Computed values

At the r2SCAN+rVV10 level, the ordered Cd0.5Zn0.5Te (110) surface (I-42d, no. 122) shows a surface energy σ of 0.40 J/m2.
At the r2SCAN meta-GGA level, the Sr2Sn (102) surface (Pnma, no. 62) shows a surface energy σ of 0.64 J/m2.
According to r2SCAN meta-GGA, the BaTe3O7 (11-1) surface (P21/c, no. 14) has a surface energy σ of 0.42 J/m2.
According to r2SCAN meta-GGA, the (041) surface of La4SiO2 (Cmcm) has a surface energy σ of 0.84 J/m2.
At the r2SCAN+rVV10 level, the RuAsTe (001) surface (P21/c, no. 14) shows a surface energy σ of 1.36 J/m2.
According to r2SCAN+rVV10, the P4O7S (1-11) surface (P-1, no. 2) has a surface energy σ of 0.14 J/m2.
According to r2SCAN meta-GGA, the G-phase Hf6Co16Si7 (111) surface has a surface energy σ of 2.55 J/m2.
At the r2SCAN meta-GGA level, the VPt3 (110) surface (Pm-3m, no. 221) shows a surface energy σ of 2.32 J/m2.